[PBEsol] AgNiP (silver nickel phosphide) (F-43m, cubic): DOS near E_F (about ±0.2 eV) = 0.644 states/eV per atom, mean Fermi velocity ⟨v_F⟩ = 5.994 10⁵ m/s, Hill shear modulus = 28.12 GPa, isotropic Young's modulus in the Voigt–Reuss–Hill (VRH) scheme = 79.12 GPa, single-crystal elastic constant C11 = 196.5 GPa, single-crystal elastic constant C12 = 113.6 GPa
[PET-OMat-S (machine-learned potential)] Bi₂S₃ (bismuth sulfide) (P2₁/m, monoclinic): lowest optical-branch frequency at the BZ center (negative for an imaginary mode) = 38.67 cm-1
[PBEsol] CsGeSb (P3m1, trigonal): lowest optical-branch frequency at the BZ center (negative for an imaginary mode) = 61.81 cm-1
[PET-OMat-S (machine-learned potential)] Y2In3Ga3N8 (P3m1) (remark: without LO-TO splitting): maximum zone-center phonon frequency (no LO-TO splitting) = 656 cm-1
[LDA] Zr3AlC (Pm-3m): bulk modulus K = 151 GPa
[r2SCAN] SnSi4Ge2C (Cm), -1.5% biaxial strain in the (001) plane: ⟨σ_∥⟩ (tension positive) = -2.028 GPa
[r2SCAN] Ti-Cu-Al compound Ti₃Cu₂Al (P4/mmm, tetragonal): cell volume per atom = 15 A^3/atom
[PBEsol] TiSiS₄ (I4₁/amd, tetragonal): harmonic mean of the directional hole effective masses = 0.980 m₀, Hill shear modulus = 45.96 GPa, isotropic Young's modulus in the Voigt–Reuss–Hill (VRH) scheme = 118.3 GPa, single-crystal elastic constant C11 = 151.2 GPa, single-crystal elastic constant C12 = 38.01 GPa, single-crystal elastic constant C13 = 57.48 GPa
[HSE06] Tl₂HgSiSe₄ (I-42m, tetragonal), (100) in-plane biaxial strain of -1.5%: unit-cell parameter c = 6.684 Å, volumetric mass density = 7.176 g/cm3, avg. NN distance r_NN = 2.602 Å, distance from mercury to the closest atom in its first coordination shell = 2.690 Å, longest Hg–neighbour distance in the first coordination sphere = 2.690 Å, out-of-plane strain normal to (100) = 1.288 %; vs lab value: unstrained Tl2HgSiSe4 (tetragonal, I-42m): a = 8.003, c = 6.688 Å, density 7.39 g/cm³ (X-ray density)
[PET-OMat-S (machine-learned potential)] Mg-Sc-Mn compound MgSc₃Mn₂ (P4/mmm, tetragonal), lattice fixed to that of MgSc₃Ru₂ (remark: without LO-TO splitting): maximum zone-center phonon frequency (no LO-TO splitting) = 248 cm-1
[r2SCAN] Li₂CrOF₅ (Cm, monoclinic), lattice fixed to that of Li₂MoOF₅: lowest optical-branch frequency at the BZ center (negative for an imaginary mode) = 148.5 cm-1
[r2SCAN] CuWSe₄ (copper tungsten selenide) (P2/c, monoclinic): lowest optical-branch frequency at the BZ center (negative for an imaginary mode) = 43.36 cm-1
[LDA] MgCN₂ (R-3m, rhombohedral), P = 4 GPa: harmonic mean of the directional hole effective masses = 1.226 m₀
[r2SCAN] Sr-Pt-Al compound Sr₂PtAl (R3m, rhombohedral), under uniaxial strain of +2% in the [11-20] direction, other dimensions fixed: avg. NN distance r_NN = 2.896 Å, distance from aluminum to the closest atom in its first coordination shell = 2.517 Å, longest Al–neighbour distance in the first coordination sphere = 2.534 Å
[PBEsol] CaB₂GeO₆ (R-3, rhombohedral) (remark: without LO-TO splitting): maximum zone-center phonon frequency (no LO-TO splitting) = 1226 cm-1
[HSE06+D3(BJ)] ZrPt₃S₈ (zirconium platinum sulfide) (P-3m1, trigonal): computed band-gap energy = 1.2 eV
[DD-RSH-CAM+SOC] InSbF6 (C2/m), +2.25% shear strain between [100] and [010] (remark: doubtful: the cells may differ in a second way, such as a distortion that only some of them made, so their differences needn't come from the stated change): computed band-gap energy = 6.5 eV
[PBEsol] BaLuTe₂ (barium lutetium telluride) (R-3m, rhombohedral): lowest optical-branch frequency at the BZ center (negative for an imaginary mode) = 81.64 cm-1, ρ_ab (phonon-limited, 300 K) = 22.71 uOhm cm, ρ_c (phonon-limited, 300 K) = 28.64 uOhm cm, electron-phonon coupling constant λ = 0.279, mean free path of electrons at 300 K = 9.050 nm
[PBEsol] Hf₁₀PbSi (hafnium lead silicide) (C2/m, monoclinic): bulk modulus K = 113 GPa
[PET-OMat-S (machine-learned potential)] Mn-Co-Ga compound MnCo₃Ga₄ (P4/mmm, tetragonal), +2% uniaxial deformation along [001] (remark: doubtful: it relaxed to a cell whose proportions differ from the given one's by over 8%; without LO-TO splitting): maximum zone-center phonon frequency (no LO-TO splitting) = 245 cm-1
[r2SCAN] ordered LiAlSe₁.₅Te₀.₅ (C2, monoclinic): lowest optical-branch frequency at the BZ center (negative for an imaginary mode) = 72.15 cm-1, average high-frequency dielectric constant = 4.865, mean long-wavelength refractive index = 2.206
[r2SCAN] Pb2Ti3O8 (C2/m), +0.5% biaxial strain in the (010) plane: longest Pb–neighbour distance in the first coordination sphere = 2.349 Å, out-of-plane strain normal to (010) = -0.270 %
[HSE12s] alpha-Al: computed band-gap energy = 0.0 eV; vs lab value: band gap 0 eV (a metal, no gap)
[PET-OMat-S (machine-learned potential)] Cu₃AsSe₄ (P-43m, cubic): Hill shear modulus = 16.68 GPa, isotropic Young's modulus in the Voigt–Reuss–Hill (VRH) scheme = 46.06 GPa, single-crystal elastic constant C11 = 79.79 GPa, single-crystal elastic constant C12 = 56.31 GPa, single-crystal elastic constant C44 = 21.12 GPa, Poisson's ratio (Voigt–Reuss–Hill average) = 0.380; vs lab value: Cu3AsSe4 (I-42m): shear modulus 25.2 GPa (298 K, ultrasound), Young's modulus 70 GPa (298 K)
[r2SCAN] YSc2In2N5 (C2/m): harmonic mean of the directional hole effective masses = 0.668 m₀, Hill shear modulus = 113.3 GPa, isotropic Young's modulus in the Voigt–Reuss–Hill (VRH) scheme = 283.0 GPa, Poisson's ratio (Voigt–Reuss–Hill average) = 0.249, polycrystalline longitudinal elastic wave velocity v_l = 7.328 km/s
[LDA] Sn₂O₃ (tin oxide) (C2/m, monoclinic), biaxially strained by +2% in the (001) plane, cell otherwise fixed: E_strain = 6.619 meV/atom, ⟨σ_∥⟩ (tension positive) = 3.398 GPa
[PBEsol] ordered Mg₀.₂₅Zn₀.₇₅S (P3m1, trigonal): cell volume per atom = 20 A^3/atom
[r2SCAN] Ta₂AlC MAX phase (remark: without LO-TO splitting): maximum zone-center phonon frequency (no LO-TO splitting) = 667 cm-1
[HSE06] Mn-Li compound MnLi₅ (Cmmm, orthorhombic) (remark: not the ground state; doubtful: it relaxed to a cell whose proportions differ from the given one's by over 8%): magnetization M = 0.8 μB/atom
[PBEsol] Ag-Au-Sn compound AgAu₃Sn (Cm, monoclinic): bulk modulus K = 129 GPa
[SevenNet-l3i5 (machine-learned potential)] Y₃TiO (yttrium titanium oxide) (Pm-3m, cubic): lowest optical-branch frequency at the BZ center (negative for an imaginary mode) = 105.5 cm-1
[PET-MAD-S 1.6 (machine-learned potential)] CdPb₃S₃Se (R3m, rhombohedral): cell volume per atom = 26 A^3/atom